First-principles data

## gaseous Nb(NEt2)2⁺, triplet, rearranged, cation of: bis(diethylamido)niobium
ωB97M-V//ωB97X-D3(BJ) results
remark: the singlet is spin-contaminated, so the true gap is probably about twice this
electronic energy of the singlet relative to the triplet: 0.09 eV

## step SiCH3* + H* → CH4* + Si* on the (111) facet of Ir
r2SCAN+rVV10//rev-vdW-DF2 results
remark: the same calculation in rev-vdW-DF2 missed its lab check
activation barrier from the separately adsorbed reactants: 2.33 eV

## unsupported 6-cation-layer HfO2 (010) slab cleaved from the monoclinic P21/c phase, HCl coverage of 1 per 26 Å² on each side
r2SCAN+rVV10 results
remark: not checked against measurements
spacing between cation layers 1 and 2 (counted from the surface, mean of both faces): 2.591 Å
spacing between cation layers 2 and 3 (counted from the surface, mean of both faces): 2.598 Å
spacing between cation layers 3 and 4 (counted from the surface, mean of both faces): 2.586 Å

## the gas-phase dissociation VO(OH)3⁻ → VO(OH)2⁻ + OH
ωB97M-V//ωB97X-D3(BJ) results
remark: not checked against measurements; unsure, as CCSD(T) disagrees
dissociation energy at 0 K: 4.17 eV

## interstitial Au in amorphous WN, largest-void insertion with ionic relaxation, mean of the per-site values
PBEsol on r2SCAN geometries results
remark: not checked against measurements; a learned potential made the glass; the glass settled further at some sites
solution energy (against bulk Au): 0.88 eV

## gas-phase reaction PH2(NMe2) → PH3 + MeN=CH2
ωB97M(2)//PBE0-D3(BJ) results
remark: not checked against measurements
activation enthalpy at 298 K (one step): 327.3 kJ/mol

## unsupported (100) nanosheet comprising 6 cationic layers of orthorhombic Pca21-Hf0.5Zr0.5O2, polar axis: c, ordering: alternate Hf/Zr planes, surface substitution: O → 2 F, count on each face: 1 per 26 Å² cell
HSE06 on r2SCAN+rVV10 geometries results
remark: not checked against measurements; the k-mesh can miss a band edge
electron affinity (from the bulk band edge, polarization's positive face): 3.29 eV
electron affinity (from the bulk band edge, polarization's negative face): 3.49 eV

## gaseous Sn(CF3)⁻, triplet, anion of: (trifluoromethyl)tin
B2GP-PLYP-D3(BJ)//ωB97X-D3(BJ) results
remark: the singlet is spin-contaminated, so the true gap is probably about twice this
electronic energy of the singlet relative to the triplet: 0.23 eV

## Mo(110)-(2×1) with 0.5 ML of O in threefold hollow sites, C atom (bonded to H and 2 C; one of 5 alike) of intact adsorbed benzaldehyde, θ = 0.89 nm⁻²
r2SCAN ΔSCF on r2SCAN+rVV10 geometries results
remark: its lab check passed, but had no case like this
core-level C 1s binding energy (from the Fermi level, calibrated to one measured line): 283.90 eV

## InGaZnO4 (amorphous, quench rate = 3 K/ps), O atom (bonded to 1 In, 2 Ga and 1 Zn at 1.84 to 2.26 Å), defect-free quenched configuration #7
LAK on r2SCAN geometries results
remark: such values missed their lab check; a learned potential made the glass
quadrupole coupling C_Q of ¹⁷O: 1.91 MHz

## wurtzite-type AlN with ytterbium substituted on 8.33% of the cation sites, fully relaxed Al44Yb4N48 supercell, one special quasi-random structure
PBEsol results
longitudinal sound speed along c at open circuit: 9.11 km/s

## coincidence interface of Cu(111) with Al-terminated wurtzite AlN(0001), commensurate 13:9 interface supercell, rotated 13.9°, AlN strained -2.2%/-2.2%
RPBE results
remark: not checked against measurements; an idealized interface
work of cleaving inside the Cu, leaving its interfacial layer attached: 1.93 J/m²

## surface reaction cyclo[C(CH2CH3)CH2CH2CH2CH2](ads) → cyclo[C(CH2CH3)CH2CH2CH2CH](ads) + H(ads) on Ru(10-15)
RPBE//rev-vdW-DF2 results
activation barrier from the adsorbed reactant: 0.08 eV

## the reaction ScCp3* → Sc(cyclo[CCHCHCHCH])Cp2* + H* on Al/Sc-terminated Al3Sc(111)
r2SCAN+rVV10//rev-vdW-DF2 results
remark: this method puts whole depositions too far uphill; the surface itself rearranges
reaction energy (each species adsorbed separately): -0.93 eV

## solid Zr(C7H7)2Cl2 (C7H7 has SMILES C=Cc1cc[cH-]c1), 2 formula units per primitive cell of the C2/c molecular crystal
rev-vdW-DF2 results
remark: this method missed its lab check on differences between like compounds; this functional's sublimation energies depend on the pseudopotentials
static sublimation energy (no vibrations): 134.6 kJ/mol
sublimation enthalpy at 298 K: 129.9 kJ/mol
energy to separate the crystal into unrelaxed molecules: 144.1 kJ/mol
energy change of a free molecule on relaxing from its shape in the crystal: -9.5 kJ/mol

## the gas-phase ion-pair formation e⁻ + SbF2Br → SbF2⁺ + Br⁻ + e⁻
PBE0-D3(BJ)//ωB97X-D3(BJ) results
remark: not checked against measurements
thermochemical threshold energy at 0 K: 8.49 eV

## the gas-phase reaction RuCp(allyl)(CO) + H2 → Ru(allyl)H(CO) + CpH
ωB97M-V//PBE0-D3(BJ) results
remark: not checked against measurements
reaction enthalpy at 298 K: 238.1 kJ/mol
Gibbs energy of reaction at 298 K and 1 bar: 214 kJ/mol
Gibbs energy of reaction at 500 K and 1 bar: 198 kJ/mol
Gibbs energy of reaction at 700 K and 1 bar: 183 kJ/mol

## hydrogenated amorphous silicon nitride (SiN:H) with 20% H (modelled as Si44N62H26), one triplet O2 molecule, at one cell's lowest site, centred 2.13 Å from the nearest atom of the undisturbed glass, closest contact O to H 2.15 Å
PBE0-D3(BJ) on r2SCAN+rVV10 geometries results
remark: not checked against measurements; the glass is a bond-switching model; the search can miss sites where the gas takes an electron or reacts
solution energy (from the free gas, negative if bound): 0.26 eV

## bare Cu(111) slab, reaction Hf(OtBu)4 → C16H35HfO4* + H* (by C-H scission; Hf(OtBu)4 = tetrakis(tert-butoxo)hafnium) at a full inhibitor layer of aniline (bound by aniline → C6H6N* + ½ H2; 5.4 per nm²), less one molecule per cell,, slab cell with a surface area of 1.48 nm²
rev-vdW-DF2//r2SCAN+rVV10 results
remark: not checked against measurements
transition-state energy (relative to the separated reactants): 2.65 eV
activation barrier (from the adsorbed state): 3.38 eV
shift of the transition-state energy by the inhibitor (inhibited less uninhibited surface, each at its best site): 2.19 eV
reaction energy (from the separated reactants to the adsorbed products): 2.25 eV

## RuCp2 adsorbed on bare bixbyite In2O3(111), molecularly adsorbed at 0.56 per nm²
r2SCAN+rVV10 results
deformation energy of the surface: 0.07 eV
deformation energy of the adsorbate: 0.02 eV
interaction energy of the deformed adsorbate and surface: -1.25 eV
nonlocal dispersion term of the adsorption energy: -0.49 eV

## TiN (space group Fm-3m), B migration by the interstitial mechanism
r2SCAN+rVV10 + harmonic transition-state theory on rescaled r2SCAN geometries and vibrations results
remark: not checked against measurements; most of the impurity would be trapped at vacancies, so a measured diffusivity would be lower
log10 of the diffusivity in m²/s (100 °C): -21.0
log10 of the diffusivity in m²/s (400 °C): -14.7
log10 of the diffusivity in m²/s (800 °C): -11.8
activation energy of diffusion (Arrhenius slope at 400 °C): 1.05 eV
log10 of the diffusion prefactor D0 in m²/s (400 °C): -6.9

## an extra Y atom in hydrogenated amorphous silicon carbonitride (SiCN:H) with 39% H, charge +2, Fermi level at mid-gap, mean over cells' lowest sites
HSE06 on r2SCAN geometries results
remark: not checked against measurements; the glass is a bond-switching model; charge or spin leaves the guest in some cells; the glass settled further in some cells
solution energy (against a free Y atom): -2.63 eV

## wurtzite AlN (space group P63mc), Si on Al's site next to interstitial N, charge 0, atom: Si with 4 N at 1.65 to 1.77 Å, part of the defect
HSE06 ΔSCF on r2SCAN geometries results
remark: such values missed their lab check; the frozen core may make Si's shifts 10 to 20% too large
core-level Si 2p binding-energy shift (relative to Si on Al's site at charge +1): -1.22 eV

## gaseous GeMe2(SiCl3), name: dimethyl(trichlorosilyl)germanium
ωB97M-V//ωB97X-D3(BJ) results
remark: not checked against measurements
adiabatic electron affinity: 2.42 eV

## aqueous-phase [HfCl3(H2O)5]+, triangular dodecahedral, 2S+1 = 1
ωB97M-V/SMD//B3LYP-D4 with no outer waters results
intrinsic atomic orbital charge on Hf: 1.46 e
mean intrinsic atomic orbital charge per Cl ligand: -0.50 e
mean intrinsic atomic orbital charge per water ligand: 0.21 e
intrinsic atomic orbital charge on the most positive H: 0.446 e

## Ruddlesden-Popper Ca2SnO4, stress-free, space group Pbca, the ideal Ruddlesden-Popper cell's axes a ≤ b
PBEsol results
remark: not checked against measurements
mean bond angle at the anions that join octahedra: 145.8 degrees
largest deviation of a cell angle from 90°: 1.8 degrees

## GaN, F-B pair (F(N)–B(Ga)), charge +2, atom: B with 3 N at 1.52 to 1.53 Å, part of the defect
PBEsol ΔSCF on r2SCAN geometries results
remark: such values missed their lab check, which had only other elements
core-level B 1s binding-energy shift (relative to B on Ga's site at charge 0): 0.59 eV

## free pair of neutral gallium and krypton atoms, lowest state found, head-on (180° c.m. scattering), c.m. energies
scalar-relativistic r2SCAN results
remark: not checked against measurements
distance of closest approach (at 1000 eV): 0.603 Å
distance of closest approach (at 3000 eV): 0.4187 Å

## β-Ga2O3, substitutional La on the Ga site, octahedral Ga site, neutral charge state, defect concentration 1 × 10²⁰ cm⁻³, directionally averaged
HSE06 (partly with r2SCAN force constants) + T-matrix and Boltzmann transport results
remark: the same calculation in r2SCAN missed its lab check
lattice thermal conductivity at 300 K (with only the defect's mass change): 15.1 W/(m K)
lattice thermal conductivity at 300 K (with only the defect's force-constant change): 12.5 W/(m K)

## Sn in place of one Al atom in the top plane of the Al-terminated θ-CuAl2(001) surface
rev-vdW-DF2 results
remark: this method missed its lab check on pure metals
substitution energy (Sn taken from solid α-Sn, Al returned to solid Al): -0.20 eV
segregation energy (from the like site 4.7 Å deep, negative if this site is favored): -0.91 eV

## BF3 on β-Si3N4(0001) (6.0 F/nm², 6.0 NH/nm²), molecularly adsorbed at 0.67 per nm²
RPBE-D3//r2SCAN+rVV10 results
remark: not checked against measurements
adsorption energy (negative if bound): -0.22 eV

## an isolated pair of neutral In and Ta atoms, lowest electronic state found, classical scattering by the repulsive part of the potential, by centre-of-mass energy
scalar-relativistic LDA results
remark: not checked against measurements
momentum-transfer cross section (at 100 eV): 5.39 Å²
momentum-transfer cross section (at 300 eV): 3.48 Å²
momentum-transfer cross section (at 1000 eV): 2.02 Å²
momentum-transfer cross section (at 3000 eV): 1.14 Å²